We ran PBEsol on In-site Mg (Mg_{In}) in InGa2Sb3 (C2, monoclinic) (site fraction 1/6) and found that its density of states N(E) averaged over approximately EF ± 0.4 eV is 0.384 states/eV per atom.